Computed values

Compound & Space group & Theory & Remark & Result \\
\hline
Li$_2$NiF$_4$ & Imma & r2SCAN+U & - & free path beyond which half of the heat is carried at 300 K by the Boltzmann equation in r2SCAN+U 22.1 nm; share of the heat-carrying phonons' scattering that is by four-phonon collisions at 300 K by the Boltzmann equation in r2SCAN+U 8.7 % \\
Hf$_6$PtAl$_2$ & P-62m & r2SCAN, for the best-conducting or the mean polarisation & above a zero of ε1 at 1.81 eV that is too damped to count & energy of the lowest plasmon for the best-conducting or the mean polarisation 16.06 eV \\